Crystal & Symmetry & Theory & Result \\
\hline
Fr2Ba2(CO3)3 & I213 & r2SCAN & mean Bader atomic volume of francium 38.4 Å3; mean Bader atomic volume of barium 24.9 Å3; mean Bader atomic volume of carbon 3.1 Å3; mean Bader atomic volume of oxygen 16.7 Å3 \\
Na2Zn2TeO6 & C2/m & r2SCAN & conduction-band density-of-states effective mass 0.41 m0; N_C (300 K) 6.5e+18 cm^-3; energy of the next conduction band above the lowest one 3.62 eV; m_h 3.6 m0; density-of-states mass m_d* for holes 6.5 m0; N_V (300 K) 4.2e+20 cm^-3 \\
V3Fe2 & P4/mmm & r2SCAN & average interband ε₂ between 800 and 2500 nm 43 \\
La2Rh3ZnSi4 & P-4m2 & r2SCAN & formation enthalpy -0.92 eV atom⁻¹ \\